Calculated properties

- ZrAu (#123), with the lattice vectors of TiAu: LDA (VWN) density of states within about 0.2 eV of the Fermi level 0.764 states/eV per atom, mean Fermi velocity 6.654 10⁵ m/s
- TaCo2B2 (#139), -2.25% (110) biaxial strain: TASK density of states within about 0.2 eV of the Fermi level 0.431 states/eV per atom
- SrCu4In (#216): MS-PBEl density of states within about 0.2 eV of the Fermi level 0.443 states/eV per atom
- Ti3N2 (#167): LDA density of states within about 0.2 eV of the Fermi level 0.430 states/eV per atom